Calculated properties

Task: estimate the DFT-PBEsol result for K2GeF6 in P-3m1 (-1.2% biaxial strain in the (0001) plane).
Answer: lowest ω_opt(Γ) (< 0 if imaginary) 76.94 1/cm, ⟨ε_∞⟩ 2.118, zero-frequency electronic refractive index (directional average) 1.455 and birefringence (n_e − n_o) -0.013
As measured, unstrained K2GeF6 (P-3m1) has a refractive index of 1.381 (single crystal, at 589 nm, along c).

Task: estimate the RS-DDH result for C13H12N2O2 in #2 (ε_biax = +2.4% in the (001) plane, all other strains zero).
Answer: calculated bandgap 5.48 eV

Task: estimate the HSE06+D3(BJ) result for Au4Ga4Se7Te in #156.
Answer: calculated bandgap 0.00 eV

Task: estimate the DFT-r2SCAN result for BaTiS3 in P3m1.
Answer: m_e* 1.04 m_e

Q: What does DFT-PBEsol give for Pd5Sn2 in #123?
A: The lowest ω_opt(Γ) (< 0 if imaginary) is 93.89 1/cm.

Q: What does DFT-r2SCAN give for YUO4 in #123 ((001)-plane biaxial strain: +0.8%)?
A: The maximum local spin moment is 0.969 Bohr magnetons, the total energy per atom referenced to zero strain is 2.471 meV/atom and the average in-plane stress (tensile positive) is 3.869 GPa.

Task: estimate the MACE-MPA-0+D3(BJ) (machine-learned potential) result for LiTaSe3 in #62 (remark: doubtful: it relaxed to a cell whose proportions differ from the given one's by over 8%).
Answer: G_Hill 23.75 GPa, E_VRH 59.46 GPa, Poisson's ratio (Hill) 0.252, polycrystalline longitudinal sound velocity 3.188 km s⁻¹, shear sound speed (polycrystalline) 1.837 km s⁻¹ and Debye temperature from elastic constants 223.6 K

Task: estimate the DFT-r2SCAN result for ScAgCu2F8 in I-4 (+1.2% biaxial strain in the (001) plane).
Answer: maximum local spin moment 0.767 Bohr magnetons, total energy per atom referenced to zero strain 1.783 meV/atom and average in-plane stress (tensile positive) 1.946 GPa

Q: What does G0W0+BSE give for CCl3F3Ge in #12 ([100] axis strained by +3%, remaining dimensions unchanged)?
A: The E_B of the lowest-lying direct exciton is 2.949 eV and the n(589 nm) with excitonic effects is 1.522.

Q: What does DFT-HSE06 give for ScCo2 in #227 (lattice parameters set to UCo2 values)?
A: The N(E) within ~0.2 eV of E_F is 0.317 states/eV per atom, the spin polarisation of the electronic states near the Fermi level is -28.88 % and the maximum local spin moment is 1.547 Bohr magnetons.

Task: estimate the DFT-PBEsol result for HfNi5 in #65.
Answer: N(E) within ~0.2 eV of E_F 1.029 states/eV per atom

Task: estimate the DFT-r2SCAN result for Ca2CrO4 in I4/mmm (spins alternating (101) planes).
Answer: N(E) within ~0.4 eV of E_F 0.351 states/eV per atom and maximum local spin moment 1.850 Bohr magnetons

Q: What does DFT-r2SCAN give for epsilon-Cu3Sn in #59 (applied [100]–[010] shear of +1.2%)?
A: The N(E) within ~0.2 eV of E_F is 0.259 states/eV per atom, the total energy per atom referenced to zero strain is 0.427 meV/atom and the shear stress is 0.783 GPa.

Task: estimate the DFT (LDA) result for Al2Se3 in #33.
Answer: calculated bandgap 0.84 eV
When Al2Se3 (wurtzite, P63mc) is measured, the band gap is 3.1 eV (298 K).

Task: estimate the LMBJ result for SrSnO3 in Imma (-2% biaxial strain in the (100) plane).
Answer: m_e* 0.38 m_e

Q: What does SevenNet-l3i5 (machine-learned potential) give for ScAl6BAs8 in P3m1?
A: The lowest ω_opt(Γ) (< 0 if imaginary) is 25.34 1/cm.

Q: What does ωB97X give for CaSc2O4 in #62 (20 GPa)?
A: The calculated minimum direct energy gap is 10.46 eV.

Q: What does DD-RSH-CAM give for Zn2SeS in #115?
A: The calculated minimum direct energy gap is 3.324 eV.

Task: estimate the DFT-PBEsol result for TaTi2 in #227.
Answer: formation energy 0.20 eV atom⁻¹

Task: estimate the DFT-HSE06 result for Sr2HfSnS6 in #99.
Answer: calculated bandgap 0.00 eV

Task: estimate the rMS-RPBEl result for YWO4 in #88 (9 GPa).
Answer: N(E) within ~0.4 eV of E_F 0.594 states/eV per atom

Task: estimate the DFT-r2SCAN result for YIr2In in P63/mmc (+1.5% uniaxial strain along [1-100]).
Answer: cell parameter a 4.581 angstrom, lattice parameter c 8.856 angstrom, crystallographic density D_x 12.28 g/cm³, nearest-neighbor distance averaged over all atoms 2.686 angstrom, shortest bond length from Ir to its first coordination sphere 2.522 angstrom and longest Ir–X distance (X = first-shell neighbor) 3.302 angstrom

Q: What does DFT-PBEsol give for Na2ZrSO6 in R-3 (remark: without LO-TO splitting)?
A: The ω_max(Γ) is 894 1/cm.

Q: What does PBEsol+DMFT give for Ti4PbC2Se in #187?
A: The largest persistent d-electron local moment in the paramagnet is 0.091 Bohr magnetons, the maximum instantaneous local moment of a d shell is 1.574 Bohr magnetons and the quasiparticle mass enhancement factor m*/m_b is 1.126.